Simulation summary

DFT-PBEsol predicts that BaRaSe2 [P4/mmm, No. 123] (superlattice with 1/1 periodicity) (remark: doubtful) has a directional harmonic mean hole mass ⟨1/mh*⟩⁻¹ of 0.449 m₀.

DFT (LDA) predicts that CsHgInCl6 [P312] (remark: doubtful) has a directional harmonic mean hole mass ⟨1/mh*⟩⁻¹ of 3.894 m₀.